Calculated properties

According to GGA-PBEsol, tungsten carbide [Cmcm] has a density of states within about 0.2 eV of the Fermi energy of 0.424 states/eV per atom and an avg. Fermi velocity vF of 7.115 10⁵ m/s.